Calculated properties

Within r²SCAN, Hf₅Co₄Rh (space group P4/mmm) is found to have a normalized volume derivative of the magnetic moment, (V/M)(dM/dV) of 1.50 and a bulk modulus of 158 GPa.
Within r²SCAN+U+rVV10, Rb3Ag2CoCl9 (space group P-3m1) is found to have a net magnetization of 0.00 Bohr magnetons per atom.